Formula  Space group  Functional  Valence spin splitting [meV]  Valence spin splitting coefficient α [eV Å]  Conduction spin splitting [meV]  Conduction spin splitting coefficient α [eV Å]
Ca5Ga2As6  Pbam  r2SCAN+SOC  0.00  0.00  0.00  0.00